Simulation summary

crystal	symmetry	case	theory	result
monoclinic Ga2GeTe4	C2/m	-	DFT-PBEsol	DOS within ~0.2 eV of EF 0.293 states/eV per atom
orthorhombic ordered Mo0.5W0.5Al2	Cmmm	-	optB86b-vdW	DOS within ~0.2 eV of EF 0.858 states/eV per atom
LaRhP	I41md	-	optB88-vdW	DOS within ~0.2 eV of EF 0.550 states/eV per atom
trigonal HfS2SnTe2	P3m1	-	r²SCAN+D3(BJ)+SOC	DOS within ~0.2 eV of EF 0.172 states/eV per atom
rhombohedral C5Nb2Si2Ti	R3m	-	HISS	DOS within ~0.2 eV of EF 0.262 states/eV per atom
rhombohedral Mn-Fe-Ni compound MnFe2Ni	R-3m	-	HSE03	DOS within ~0.2 eV of EF 0.437 states/eV per atom; spin polarisation in the vicinity of the Fermi level -46.55 %; largest local spin magnetic moment μ_spin 3.920 μB
MnCoZn4	P4/mmm	-	PBEsol+SOC	DOS within ~0.2 eV of EF 0.559 states/eV per atom; largest local spin magnetic moment μ_spin 2.617 μB; largest orbital moment magnitude on any atom 0.011 μB
monoclinic ordered In0.5Ga1.5PBi	Pm	-	hybrid DFT (HSE06)	DOS within ~0.2 eV of EF 0.052 states/eV per atom
211 MAX phase AlCTa2	-	(10-10) biaxial strain, ε = -2.4%	r²SCAN+SOC	DOS within ~0.2 eV of EF 0.300 states/eV per atom; elastic strain energy 20.95 meV/atom; average in-plane stress (tensile positive) -10.23 GPa
orthorhombic Zr-Ru-Au-Zn compound ZrRuAuZn	Pmmm	-	WC	DOS within ~0.2 eV of EF 0.548 states/eV per atom; average Fermi velocity 4.222 10⁵ m/s
monoclinic GePbSi	C2/m	-	vdW-DF-cx	DOS within ~0.2 eV of EF 0.117 states/eV per atom
hexagonal strontium zinc silicide SrZnSi	P63/mmc	-	hybrid DFT (HSE06)	DOS within ~0.2 eV of EF 0.110 states/eV per atom